DFT results

triclinic HfZrSe₄I₄ in P1, triclinic | DFT-LDA (remark: doubtful: it includes the strain energy of another functional's geometry) | energy of mixing from ZrSe2I2 and HfSe2I2 in the P-1 structure: 0.055 meV/atom